Formula  Case  Method  Remark  ⁶⁷Zn quadrupole coupling constant (C_Q) [MHz]
amorphous In-Zn mixed oxide with a molar In-to-Zn ratio of 1:1  Zn atom (bonded to 4 O at 1.89 to 2.08 Å) (the higher in coupling of 2 such), defect-free, melt-quenched sample 2  r2SCAN with semicore states  such values missed their lab check; a learned potential made the glass  35.7